Simulation summary

transition-state theory on HSE06-D3(BJ)//r²SCAN+rVV10 gives the reaction CH3(g) + H* → CH4(g) (abstraction by a radical) at a surface Si atom on hydrogen-terminated Si(110) surface (1.25 nm² cell) (remark: r2SCAN+rVV10 missed its lab check on barriers) a log_10 r for barrier crossing from the gas phase (r in s⁻¹ per unoccupied site, p = 1 Torr, T = 400 °C) of 4.2, a log_10 r for barrier crossing from the gas phase (r in s⁻¹ per unoccupied site, p = 1 Torr, T = 600 °C) of 4.3, a log_10 r for barrier crossing from the gas phase (r in s⁻¹ per unoccupied site, p = 1 Torr, T = 800 °C) of 4.3 and a log_10 r for barrier crossing from the gas phase (r in s⁻¹ per unoccupied site, p = 1 Torr, T = 1000 °C) of 4.4.